DFT results

harmonic transition-state theory on rev-vdW-DF2 gives the reaction SiClN(CH3)2* → N(CH3)2* + SiCl* on Si-terminated C54-TiSi2(111) (remark: this method missed its lab check on barriers; a lower minimum than the products' lies just after the saddle) a base-10 logarithm of the per-site reverse rate constant in s⁻¹ at 300 °C and unit coverages of 9.3.

HSE06 on r2SCAN+rVV10 geometries gives Pca2₁ Hf0.5Zr0.5O2 with 6.25% La on cation sites, compensated by vacancies on 1.56% of O sites ((111) thin film under -1% biaxial strain, one quasirandom Hf15Zr15La2O63 supercell) (remark: not checked against measurements) a calculated band gap (counting any defect levels) of 5.0 eV.

GGA-PBEsol predicts that polar Pca2₁ ZrO2 with cation-site fractions of 3.12% Ba and 6.25% Nb (no applied stress, one SQS realization with cell contents Zr29Nb2BaO64) (remark: not checked against measurements) has an a of 5.273 Å, a b-axis lattice parameter of 5.067 Å and a c-axis length of 5.089 Å.

HSE06 predicts that interstitial H near the interface of amorphous HfO2 on amorphous In3GaZn2O8 (2.9 Å into the amorphous HfO2 from interface 2, bonded to 1 O at charge +1, bonded to 2 Hf + 1 Zn at charge -1, Fermi level at the VBM of amorphous In3GaZn2O8, against H2 molecules) (remark: one site in one model; not checked against measurements) has an E_f (q = +1) of -2.83 eV.